First-principles data

When InGaAl4P6 in P3m1 is calculated with GFN1-xTB (tight binding) (remark: doubtful: the cell and its end members may not have kept one structure), the alloy formation enthalpy from the P3m1 parent compounds GaAl2P3 and InAl2P3 is -17.03 meV atom⁻¹.